Task: estimate the r2SCAN result for a Zn atom (neighbours O at 1.92, 1.94 and 2.03 Å; H at 1.59 Å; nearest metal Zn at 2.82 Å; 1.59 Å from the defect) at interstitial H (charge -1; as H on metal; nearest metals Zn at 1.6 Å, In at 1.8 Å, Zn at 3.0 Å, Ga at 3.2 Å and In at 3.3 Å) in amorphous InGaZnO₄ quenched at 270 K/ps (remark: such values missed their lab check; a learned potential made the glass; usually not the lowest form at this charge; includes a lasting rearrangement of the glass).
Answer: C_Q (e²qQ/h) of ⁶⁷Zn 15.5 MHz and quadrupole asymmetry parameter η 0.78